DFT results

compound & system & method & remark & preferred charge state for a Fermi level at the valence band top of amorphous InGaZnO4 [e] & stable defect charge for the Fermi level at the bottom of the conduction band of amorphous InGaZnO4 [e] \\
\hline
vacant O site near the boundary between non-crystalline SiO2 and non-crystalline InGaZnO4 & at a depth of 3.1 Å in amorphous InGaZnO4 from interface 2 & TASK & one site in one model; shallow levels aren't counted; a lower structure may be missing & 2 & 0.00 \\